Simulation summary

Q: What does MACE-MPA-0 (machine-learned potential) give for In4SnPb3 (No. 21)?
A: The bulk modulus is 37 GPa.

Q: What does PET-OMat-S (machine-learned potential) give for TiWRu2 (No. 63)?
A: The energy of formation is -0.28 eV per atom.

Q: What does GGA-PBEsol give for ordered Sr0.25Ca0.75S (No. 123) ([110] axis strained uniaxially by +0.75%)?
A: The static permittivity is 12.5.

Task: estimate the SOGGA result for AlB2-type yttrium disilicide ([0001] axis strained uniaxially by +0.8%).
Answer: density of states within about 0.2 eV of the Fermi level 0.575 states/eV per atom, mean Fermi velocity 7.007 10⁵ m/s, energy relative to the unstrained cell 0.565 meV/atom and uniaxial stress, positive in tension 1.014 GPa

Task: estimate the GGA-PBEsol result for ScMg6Y (P4/mmm).
Answer: energy of formation -0.05 eV per atom

Q: What does SG4 give for MgNi2AuN (No. 123)?
A: The elastic constant C33 is 257.7 GPa, the elastic constant C44 is 48.05 GPa, the Drude plasma energy (mean over directions) is 3.755 eV, the Drude plasma energy (in the basal plane) is 3.584 eV, the Drude plasma energy (along c) is 4.076 eV and the resistivity times mean free path, ρλ (mean over directions) is 11.44 10⁻¹⁶ Ω m².

Task: estimate the vdW-DF3-opt1 result for CsCdP (No. 194).
Answer: calculated smallest direct gap 0.261 eV

Task: estimate the MACE-MPA-0 (machine-learned potential) result for Y6InBiC2 (No. 225).
Answer: shear modulus (Hill average) 54.25 GPa, Young's modulus (Hill average) 132.9 GPa, elastic constant C11 154.1 GPa, elastic constant C12 43.87 GPa, elastic constant C44 53.68 GPa and highest zone-centre vibration of the computed cell 428.6 cm⁻¹

Task: estimate the r2SCAN meta-GGA result for lanthanum indate (No. 194) (+2.4% isotropic strain within the (0001) plane).
Answer: calculated smallest direct gap 2.893 eV

Q: What does GFN1-xTB (tight binding) give for rhombohedral bismuth telluride ([11-20] axis strained uniaxially by +1.5%) (remark: without LO-TO splitting)?
A: The top optical phonon is 174 cm⁻¹.
As measured, unstrained Bi2Te3 (R-3m) has a highest zone-centre phonon of 134 cm⁻¹ (single crystal, 298 K, A1g Raman mode, bulk, Raman spectroscopy).

Task: estimate the PBE0 result for SrRuZnH6 (No. 160).
Answer: volume 10.8 Å³ per atom

Q: What does rVV10 give for In2GaTeSe2 (P3m1)?
A: The lowest optical phonon at the zone centre (negative if imaginary) is 14.43 cm⁻¹.